We ran DFT (PBE) on TaTiPN (I-4m2, no. 119) (remark: doubtful: it includes the strain energy of another functional's geometry) and found that its energy of mixing from TaTiN2 and TaTiP2 in the P4/mmm structure is 302.8 meV/atom. We ran DFT (PBE) on Ta₂Ti₂PN₃ (I4/mmm, no. 139) (remark: doubtful: it includes the strain energy of another functional's geometry) and found that its energy of mixing from TaTiN2 and TaTiP2 in the P4/mmm structure is 275.1 meV/atom.